Task: estimate the DFT (r2SCAN) result for MoOs3 intermetallic (P6_3/mmc).
Answer: R(450 nm) 58 %, R(550 nm) 52 %, R(633 nm) 51 % and R(650 nm) 52 %

Q: What does r2SCAN+rVV10 give for BaSr2LaSe4 (P2/m)?
A: The R(450 nm) is 15 %, the R(550 nm) is 11 %, the R(633 nm) is 8 % and the R(650 nm) is 7 %.